Calculations on P replacing Te (next to 2 Cd and 2 Zn) in Cd3Zn2SeTe4 [F222, #22] (1-in-12 replacement) with PET-OMat-S+D3(BJ) (machine-learned potential) yield a substitution energy E_sub of 0.87 eV. Calculations on Cr replacing Mn in MnFeSn4 [I422, #97] (1-in-4 replacement) with DFT (r2SCAN) yield a substitution energy E_sub of 0.41 eV. Calculations on Gd replacing Ca in CaF2 [Pnma, #62] (1-in-8 replacement) with TM (remark: doubtful: it includes the strain energy of another functional's geometry) yield a substitution energy E_sub of 2.03 eV. With r²SCAN+rVV10, we obtain for As replacing Ge in ilmenite-type ZnGeO3 (1-in-8 replacement) a substitution energy E_sub of 3.39 eV. Calculations on Pt substituting for Cd in Cd2SnO4 [Pbam] (1 in 8) with MS1 (remark: doubtful: it includes the strain energy of another functional's geometry) yield a substitution energy E_sub of 2.44 eV. Calculations on Br replacing I (site 2 of 3) in Ta3TeI7 [P63mc, #186] (1-in-28 replacement) with MS0 (remark: doubtful: it includes the strain energy of another functional's geometry) yield a substitution energy E_sub of -0.59 eV. Calculations on Mo replacing Ta in TiTa2W3 [P4/mmm, #123] (1-in-8 replacement) with PET-OMAD-S (machine-learned potential) yield a substitution energy E_sub of -0.12 eV. Calculations on S replacing O (next to 1 Bi and 2 Ga) in GaBiO4 [Cmmm, #65] (1-in-16 replacement) with DFT (r2SCAN) (remark: doubtful: two programs disagree under PBEsol) yield a substitution energy E_sub of 3.15 eV. Calculations on S replacing As in K3BAs2 [C2/c, #15] (1-in-8 replacement) with DFT (PBEsol) yield a substitution energy E_sub of -0.47 eV. With DFT (r2SCAN), we obtain for Al replacing Mg in MgYIn [P31m, #157] (1-in-9 replacement) (remark: doubtful: it includes the strain energy of another functional's geometry) a substitution energy E_sub of 0.29 eV. Calculations on Sb replacing Te (site 2 of 2) in LaY2In3Te6 [C2/m, #12] (1-in-18 replacement) with r²SCAN+SOC (remark: doubtful: it includes the strain energy of another functional's geometry) yield a substitution energy E_sub of 1.26 eV. Calculations on Ta substituting for Ga in chalcopyrite CuGaSe2 [I-42d] (1 in 10) with DFT (r2SCAN) yield a substitution energy E_sub of 1.65 eV. With hybrid DFT (HSE06), we obtain for Sb replacing Ge in PtNi3GeSi3 [R3, #146] (1-in-4 replacement) a substitution energy E_sub of -0.04 eV. With PET-OMAD-S (machine-learned potential), we obtain for Ag replacing Cu (site 3 of 4) in MgY3Cu8 [Cm, #8] (1-in-24 replacement) a substitution energy E_sub of 0.09 eV. Calculations on Y replacing Sc (site 2 of 3) in Sc6ZnSnN8 [P-42m, #111] (1-in-12 replacement) with BEEF-vdW yield a substitution energy E_sub of 0.49 eV. With OFR2, we obtain for Cd replacing Al (site 2 of 2) in Ti12NiAl3 [P4/mmm, #123] (1-in-6 replacement) (remark: doubtful: it includes the strain energy of another functional's geometry) a substitution energy E_sub of 1.18 eV.